When Pd substituting for Cu in Ti3Ru2Cu in P4/mmm (1 in 4) is calculated with GGA-PBEsol, the mean density of states in a window of roughly ±0.4 eV centred on E_F is 0.672 states/eV per atom.